DFT results

Crystal, System, Functional, Remark, Result
antipolar orthorhombic Pbca Hf0.5Zr0.5O2 with a cerium cation fraction of 6.25%, "clamped to the polar phase's (001) plane at -3% biaxial strain, in its own lowest orientation, one quasi-random Hf15Zr15Ce2O64 cell", r2SCAN, not checked against measurements, calculated energy band gap (counting any defect levels) 2.6 eV
aqueous Si-O scission with HCl as the etching species (Si(OH)F2-OSiH3 cluster for SiO2), "3 further explicit waters, etchant at 1 mol/L, its parts already together, associative path", r²SCAN-D4/SMD//B3LYP-D4, this method missed its lab check, Gibbs free energy barrier at 25 °C (largest rise from the reactants or any preceding minimum) 89.0 kJ mol⁻¹; per-bond log10 TST rate (rate in s⁻¹) for 1 M preassociated etchant at T = 25 °C -2.8
an isolated pair of neutral Fe and Nb atoms, "lowest electronic state found, the interaction energy over the bare nuclei's repulsion", scalar-relativistic r²SCAN, not checked against measurements, V(r)/[Z₁Z₂e²/(4πε₀r)] at a separation of 1.2 Å 0.00232; V(r)/[Z₁Z₂e²/(4πε₀r)] at a separation of 1.3 Å 0.00129; V(r)/[Z₁Z₂e²/(4πε₀r)] at a separation of 1.4 Å 0.000616; V(r)/[Z₁Z₂e²/(4πε₀r)] at a separation of 1.5 Å 0.000193; V(r)/[Z₁Z₂e²/(4πε₀r)] at a separation of 1.6 Å -5.23e-05; V(r)/[Z₁Z₂e²/(4πε₀r)] at a separation of 1.8 Å -0.000256
exit-channel complex of the gas-phase TiF4 + SiH(CH3)3 → TiHF3 + SiF(CH3)3 ligand exchange, singlet, ωB97M-V//ωB97X-D3(BJ), not checked against measurements, ΔH(298 K) relative to separated reactants -2.2 kJ mol⁻¹